DFT results

Q: What does r²SCAN give for chromium segregated at the Mo(001)∥TiN(001) coincidence interface (one solute atom per 0.79 nm², matched at 8:9 surface cells, rotated by 45°, TiN strained by -0.7% and -0.7%) (remark: not checked against measurements; an idealized interface, with no sites tried inside the TiN)?
A: The segregation energy at the most stable site, relative to a substitutional site in bulk Mo (negative = favorable segregation) is -0.91 eV.